r2SCAN+rVV10 + spin-orbit coupling gives two adjacent S vacancies on the same face of suspended single-layer 1T-ZrS₂ (remark: a shallow level, mostly set by the cell's size; depends on the cell's size; an unsure charge correction; such values missed their lab check) a (+2/+1) CTL above the VBM of 0.98 eV, a (+2/+1) CTL below the CBM of 0.51 eV and an absolute (+2/+1) transition level (vacuum level = 0) of -5.78 eV.

r2SCAN + spin-orbit coupling + Boltzmann transport with a constant relaxation time gives Au1 Ge1 Lu1 [P6₃mc] (r2SCAN structure) (remark: the same calculation in r2SCAN missed its lab check on Hall coefficients for a constant mean free path; the mean Hall coefficient's sign depends on the scattering that is assumed) a 295 K ordinary Hall coeff. (low field, B along a, − for electrons, + for holes) of 146 ×10⁻¹⁰ m³/C, a weak-field ordinary Hall constant at 295 K for a c-axis field (positive if hole-like) of 176 ×10⁻¹⁰ m³/C and an ordinary Hall coefficient R0 in the weak-field limit at 295 K, averaged over directions (negative for electron-like carriers) of 156 ×10⁻¹⁰ m³/C.

detailed balance with unit sticking on rev-vdW-DF2 gives Al(CH3CH(CH2)CH3)2(CH2CHCH2) adsorbed on Al/Rh-terminated RhAl(110) (remark: this method missed its lab check on binding energies; a bond is so stretched that an adsorbate may be little more than its pieces) a log10 of the desorption rate constant in s⁻¹ at 200 °C of -9.2, a log10 of the desorption rate constant in s⁻¹ at 300 °C of -4.3 and a log10 of the desorption rate constant in s⁻¹ at 400 °C of -0.9.

B2GP-PLYP-D3(BJ)//ωB97X-D3(BJ) predicts that the gas-phase dissociative electron attachment e⁻ + TeH(SH) → Te(SH) + H⁻ (remark: not checked against measurements) has a thermochemical threshold at 0 K of 1.96 eV.

r2SCAN+rVV10 gives Hf(NO3)4 adsorbed on silicon (100) surface, 2×1 dimer reconstruction, with one hydrogen atom on each dimer atom (1.18 nm² cell) (remark: a lower, reacted state exists) a difference in cell dipole moment, after minus before adsorption (positive if its positive end points outward) of -0.50 e Å and a ZPVE contribution to the adsorption energy of 0.04 eV.

r2SCAN on r2SCAN+rVV10 geometries gives an unsupported 8-cation-layer (101) slab cleaved from ferroelectric o-ZrO₂ (Pca21) (polar axis c, with 1 × (F⁻ added on the positive face and O replaced by F on the negative face) per 37 Å² cell) (remark: not checked against measurements) a surface formation energy (mean of both faces, relative to the crystal and free HF and H2O at 0 K) of 0.99 J m-2, an energy with respect to the bulk monoclinic (P21/c) phase and isolated HF and H₂O molecules at 0 K of 336.9 meV per cation, a parent bulk phase energy with the monoclinic (P21/c) bulk set to zero of 50.0 meV per cation, a formation energy per surface charge pair from the bare film and HF, with H₂O as byproduct (negative values are favorable) of -4.209 eV and a ΔE_vac (P+ surface minus P− surface) of -0.67 eV.

r2SCAN meta-GGA gives the Al₃Sc(111)/Ti(0001) coincidence interface containing interstitial boron (one solute atom per 0.87 nm², matched at 1:4 surface cells, rotated by 0°, Ti strained by -1.6% and -1.6%) (remark: this method missed its lab check; an idealized interface, with no sites tried inside the Ti; a lower, rearranged form isn't counted; the conductor would break within itself first) a Rice-Wang embrittlement energy per solute atom, signed negative for embrittlers and positive for cohesion enhancers, solute ending up on the Ti fracture surface of -0.61 eV and a change in the Griffith work of interfacial separation due to the solute (solute on the Ti fracture surface) of -0.11 J m-2.

r2SCAN meta-GGA gives polar orthorhombic (Pca21) Hf0.5Zr0.5O2 with Ba on 6.25% of the cation sites and compensating vacancies on 3.12% of the O sites ((001) film at +2% biaxial strain, one quasi-random Hf15Zr15Ba2O62 cell, single domain, axis 1 the long one and 3 along the polarization as counted from fluorite) (remark: not checked against measurements) a C11 of 164 GPa, a C22 of 284 GPa, a C33 of 306 GPa, a C23 of 80 GPa, a C13 of 41 GPa and a C12 of 27 GPa.

r2SCAN+rVV10//rev-vdW-DF2 predicts that CH₃CC* dissociation to CH₂CC* + H* over the Ru/Si-terminated CsCl-type RuSi(110) slab (remark: the same calculation in rev-vdW-DF2 missed its lab check) has an Ea from the adsorbed reactant of 1.37 eV.

r2SCAN+rVV10//rev-vdW-DF2 predicts that the reaction Rh(cod)(Cp)* + O* → Rh(cyclo[CH2CH2CHCHCH2CHCHCH])(Cp)* + OH* on Rh(111) precovered with 5.1 O per nm² (1.57 nm² cell, cod: 1,5-cyclooctadiene) (remark: the same calculation in rev-vdW-DF2 missed its lab check on clean surfaces' barriers; the slab's lower magnetic state isn't used) has an activation energy relative to the separately adsorbed reactants of 1.56 eV.

r2SCAN meta-GGA predicts that Cl replacing N (Cl(N)) in hexagonal GaN (charge +2) (remark: such values missed their lab check) has an initial-state N 1s core-level binding energy shift relative to the pristine crystal, averaged over 4 atoms at 3.2 Å from the defect center (lower value of 2 inequivalent site types at that distance) of 0.87 eV, an average initial-state N 1s core-level shift (CLS, binding-energy scale) from pristine bulk for 5 atoms in the shell 3.2 Å from the defect center, higher in value of the shell's 2 environments of 0.92 eV and an initial-state N 1s core-level binding-energy shift relative to the perfect crystal, averaged over 3 atoms 3.3 Å from the defect center of 0.94 eV.

r2SCAN meta-GGA predicts that an O atom (bonded to 3 In; 2.63 Å from the defect) at interstitial H (charge -1; as H on metal; nearest metals In at 1.9 Å, In at 1.9 Å, In at 2.4 Å, Zn at 2.7 Å and In at 3.0 Å) in amorphous In-Ga-Zn-O (In:Ga:Zn = 10:1:1) (remark: not checked against measurements; a learned potential made the glass; usually not the lowest form at this charge; without the cell's charged background, about 0.2 eV higher per unit of positive charge; with the core hole its sign may differ) has an initial-state oxygen 1s core-electron binding energy minus its mean value in the film without defects of -0.07 eV and an initial-state ΔBE(O 1s) vs. the same atom without the defect of 0.25 eV.